DFT results

(110)-oriented monoclinic V₆C₅ surface (C2/m), t_film = 8.4 Å by vdW-DF2 (remark: doubtful: it includes the strain energy of another functional's geometry) -> surface energy γ 2.44 J m⁻²
(010)-oriented Cu₂SbTe₃ surface (Cc), t_film = 7.3 Å by GGA-PBEsol -> surface energy γ 0.16 J m⁻²
TiNbMo (P3m1), (11-20) surface, 11.2 Å film by GGA-PBEsol -> surface energy γ 2.42 J m⁻²
PdAu4Al (Amm2), (010) surface, 8.0 Å film by LDA (remark: doubtful: it includes the strain energy of another functional's geometry) -> surface energy γ 1.61 J m⁻²
(100)-oriented Al₃Ga₂Zn₂ surface (C2/m), t_film = 22.8 Å by GGA-PBEsol -> surface energy γ 0.88 J m⁻²
Ni2PtF8 (C2/m), (001) surface, 8.3 Å film by HSE (remark: not the ground state) -> surface energy γ 0.13 J m⁻²
(10-10)-oriented Ag₆LaSr₂ surface (P6/mmm), t_film = 14.2 Å by SevenNet-0 (machine-learned potential) -> surface energy γ 0.55 J m⁻²
(001)-oriented Ag₄BaAs₂ surface (P4₂/mnm), t_film = 10.7 Å by HISS (remark: doubtful: it includes the strain energy of another functional's geometry) -> surface energy γ 0.67 J m⁻²
BaMn2Bi2 (I4/mmm), (100) surface, 4.5 Å film by MACE-MPA-0 (machine-learned potential) (remark: not the ground state) -> surface energy γ 0.49 J m⁻²
(110)-oriented ordered TaW₀.₈Mo₀.₂ surface (P4/mmm), t_film = 9.1 Å by r²SCAN -> surface energy γ 3.03 J m⁻²
GdRu2B2 (Fddd), (001) surface, 9.7 Å film by r²SCAN (remark: doubtful: it includes the strain energy of another functional's geometry) -> surface energy γ 2.20 J m⁻²
(101)-oriented Al₅CuCo₄ surface (P4/mmm), t_film = 11.1 Å by HSE12s (remark: doubtful: it includes the strain energy of another functional's geometry) -> surface energy γ -0.24 J m⁻²
Mg2Pd2In3 (C2/m), (100) surface, 9.1 Å film by r2SCAN+SOC (remark: doubtful: it includes the strain energy of another functional's geometry) -> surface energy γ 0.91 J m⁻²
(001)-oriented AgCaSr surface (C2/m), t_film = 7.2 Å by r2SCAN+SOC -> surface energy γ 0.56 J m⁻²
(001)-oriented AuNa₂RbO₂ surface (Pnnm), t_film = 10.1 Å by GGA-PBEsol -> surface energy γ 0.60 J m⁻²
(100)-oriented In₃ZnBa surface (I4mm), t_film = 9.4 Å by SCAN+rVV10 (remark: doubtful: it includes the strain energy of another functional's geometry) -> surface energy γ 0.82 J m⁻²
(001)-oriented MoTi₂Ge₆ surface (C222), t_film = 20.1 Å by GGA-PBEsol -> surface energy γ 1.71 J m⁻²
tricalcium aluminate (Ca₃Al₂O₆) (I4/mmm), (101) surface plane, t_film = 7.2 Å by r2SCAN+D4 -> surface energy γ 1.18 J m⁻²
(001)-oriented Ti₂GeO₆ surface (P4₂/mnm), t_film = 17.6 Å by SevenNet-0+D3(BJ) (machine-learned potential) -> surface energy γ 1.89 J m⁻²
(100)-oriented ordered AlP₀.₈Sb₀.₂ surface (I-4), t_film = 13.3 Å by BLYP+D3 (remark: doubtful: it includes the strain energy of another functional's geometry) -> surface energy γ 1.61 J m⁻²
(100)-oriented Ga₂Pt₂Ba surface (P4/nmm), t_film = 4.4 Å by HISS (remark: doubtful: it includes the strain energy of another functional's geometry) -> surface energy γ 0.74 J m⁻²
(100)-oriented CoTi₄ surface (I4/m), t_film = 3.5 Å by r²SCAN -> surface energy γ 2.22 J m⁻²
(101)-oriented MoSi2-type AlAu₂ surface, t_film = 9.3 Å by HSE (remark: doubtful: it includes the strain energy of another functional's geometry) -> surface energy γ 1.24 J m⁻²
(001)-oriented ZnCuPd₃ surface (Cmcm), t_film = 4.0 Å by r2SCAN+SOC (remark: doubtful: it includes the strain energy of another functional's geometry) -> surface energy γ 1.64 J m⁻²
(110)-oriented AuCa₂N surface (Cmcm), t_film = 6.8 Å by r2SCAN+D4 (remark: doubtful: it includes the strain energy of another functional's geometry) -> surface energy γ 1.18 J m⁻²
(100)-oriented BiInMg₂ surface (Pmmn), t_film = 10.6 Å by rev-vdW-DF2 (remark: doubtful: it includes the strain energy of another functional's geometry) -> surface energy γ 0.41 J m⁻²
Tl4ZrTe4 (C2/m), (110) surface, 4.0 Å film by r2SCAN+rVV10 (remark: doubtful: it includes the strain energy of another functional's geometry) -> surface energy γ 0.47 J m⁻²
(001)-oriented Ag₄Pt₇ surface (C2/m), t_film = 13.4 Å by GGA-PBEsol -> surface energy γ 1.83 J m⁻²
(100)-oriented Ag₂B₂SSe₃ surface (C2), t_film = 9.0 Å by GGA-PBEsol -> surface energy γ 0.54 J m⁻²
SrGaAlSe4 (P4/nbm), (101) surface, 7.2 Å film by BEEF-vdW (remark: doubtful: it includes the strain energy of another functional's geometry) -> surface energy γ 0.58 J m⁻²
(110)-oriented RhIrFeSc surface (F-43m), t_film = 6.5 Å by PET-OMat-S (machine-learned potential) -> surface energy γ 1.60 J m⁻²
(0001)-oriented Ag₂Pt₇ surface (P-31m), t_film = 13.8 Å by SCAN+rVV10 (remark: doubtful: it includes the strain energy of another functional's geometry) -> surface energy γ 1.73 J m⁻²